{"compound": "In6AlGa3P10", "space_group": "Pm", "method": "SevenNet-l3i5 (machine-learned potential)", "mixing energy relative to In3Al2P5 and In3Ga2P5 in the R3m structure [meV per atom]": -0.716}